Q: What does DFT-r2SCAN give for Ru substituting for Hf in monoclinic hafnium dioxide (net spin 0 μB at charge -2 and 1 μB at charge -3) (remark: a lower electronic state was found; one charge is never the lowest (negative U); such energies were too low in their lab check)?
A: The vertical photoionization energy (electron release from charge -3) is 2.80 eV.